At the RPBE level, Co_2 supported on the 0.25 ML (2×2) phase of hcp-bound O on Ru(0001) (lowest form found, unreacted with the surface) (remark: the same calculation in r2SCAN+rVV10 missed its lab check; rests on an intact structure that is metastable against reacting with the surface) shows a binding energy per atom against isolated adatoms (positive if bound) of 0.25 eV, an energy to detach one atom as an isolated adatom of 0.50 eV, an energy per atom relative to the bulk metal of 1.31 eV and a binding energy per atom against free atoms (positive if bound) of 3.05 eV.
At the r2SCAN level, a Zn atom (bonded to 5 O; 2.32 Å from the defect) at interstitial H (charge -1; as H on metal; nearest metals Ga at 1.6 Å, Zn at 2.3 Å, Zn at 2.5 Å, In at 3.1 Å and Ga at 3.1 Å) in amorphous InGaZnO4 generated with a cooling rate of 270 K/ps (remark: such values missed their lab check; a learned potential made the glass; usually not the lowest form at this charge; the sign means little, as η is near 1) shows a quadrupole coupling C_Q of ⁶⁷Zn of 23.8 MHz and a field-gradient asymmetry η of 0.96.
According to transition-state theory on optB88-vdW//r2SCAN+rVV10, the reaction O-H* + GaMe3 → O-GaMe2* + CH4 (GaMe3 = trimethylgallium) on a-SiO2 with a surface OH coverage of 4.1 per nm² (1.45 nm² cell, gas at 10 Pa) (remark: r2SCAN+rVV10 missed its lab check on sticking probabilities; one patch of a glass that a learned potential made; the slab has a lower form) has a log10 of the net rate per site in s⁻¹, ignoring competing reactions (150 °C) of 4.3, a log10 of the net rate per site in s⁻¹, ignoring competing reactions (250 °C) of 3.6, a log10 of the net rate per site in s⁻¹, ignoring competing reactions (350 °C) of 2.9 and a log10 of the net rate per site in s⁻¹, ignoring competing reactions (450 °C) of 2.4.
At the r2SCAN+rVV10 level, 4H-structured BiAlO3 (stress-free) (remark: not checked against measurements; the 4H hexagonal cell's phonons weren't tested) shows an energy relative to the perovskite phase of 206.0 meV per formula unit.
According to PBEsol, Fe hopping between interstitial positions in silicon-I (path: the lowest for long-range travel, charge 0) (remark: the same calculation in r2SCAN missed its lab check) has a lowest principal value of the saddle's elastic dipole less the ground state's orientation average (positive if it expands the crystal) of 2.2 eV, a middle principal value of the saddle's elastic dipole less the ground state's orientation average (positive if it expands the crystal) of 2.6 eV and a highest principal value of the saddle's elastic dipole less the ground state's orientation average (positive if it expands the crystal) of 5.8 eV.
According to rev-vdW-DF2, the reaction CHCC* → CHC* + C* on Mo(111) (remark: this method missed its lab check) has an activation barrier from the adsorbed reactant of 1.13 eV.
According to PBEsol, HfNiGa [P-62m] (r2SCAN structure) has a ballistic conductance per area (across the (0001) plane) of 0.579 ×10¹⁵ S/m², a ballistic conductance per area (across the (10-10) plane) of 0.0789 ×10¹⁵ S/m², a ballistic conductance per area (across the (11-20) plane) of 0.0788 ×10¹⁵ S/m² and a ballistic conductance per area (across the (10-11) plane) of 0.502 ×10¹⁵ S/m².
At the RPBE//rev-vdW-DF2 level, an adlayer of atomic F on Si-terminated C49-TiSi2(021) (axes a < c < b) (1.36 nm² cell) (remark: not checked against measurements; the surface itself rearranges; lies above a mixture of thinner and denser layers in rev-vdW-DF2) shows a mean formation energy per adsorbate (7.4 per nm², against F2(g)) of -3.71 eV.
At the rev-vdW-DF2//r2SCAN+rVV10 level, the reaction [C4H11O3Si]* + Mo(CO)6 → [C4H11O3Si]Mo(CO)5* + CO at a full inhibitor layer of butyltrihydroxysilane (bound by Si(nBu)(OH)3 + NH2* → SiC4H11O3* + NH3; 3.4 per nm²), less one molecule per cell, on amorphous Si3N4 with 4.3 NH2 and 4.3 NH per nm² (1.16 nm² cell) (remark: not checked against measurements; an unconfirmed saddle; its edge-sharing tetrahedra may be unusually reactive; one patch of a glass that a learned potential made; the reference layer relaxed to a lower form; the slab has a lower form) shows a transition-state energy (relative to the separated reactants) of 0.72 eV and an activation barrier (from the adsorbed state) of 1.46 eV.
According to ωB97M-V/SMD//B3LYP-D4, the aqueous cleavage of the Si-N bond of Si(OH)2-NH in the ring Si(OH)2NH(SiH2NH)2 (a cluster model of silicon nitride) by HF (3 further explicit waters, etchant at 1 mol/L, associative path) (remark: this method missed its lab check; ωB97M-V's Si-N barriers are far below those from measured etch rates) has a gas-phase electronic part of the Gibbs energy barrier at 25 °C of -14.5 kJ/mol, a continuum solvation part of the Gibbs energy barrier at 25 °C of -8.9 kJ/mol, a zero-point part of the Gibbs energy barrier at 25 °C of 13.6 kJ/mol, a thermal enthalpy part of the Gibbs energy barrier at 25 °C of 0.2 kJ/mol and an entropic (-TΔS) part of the Gibbs energy barrier at 25 °C of 48.9 kJ/mol.
At the r2SCAN+rVV10 level, a slab model of the monoclinic HfO2 (-111) surface (P21/c, free-standing, 5 cation layers) (with 1 × (O replaced by 2 F) on each face per 44 Å² cell) (remark: the same calculation in HSE06 missed its lab check; the k-mesh can miss a band edge) shows an ionisation energy (from the bulk band edge, mean of both faces) of 7.40 eV.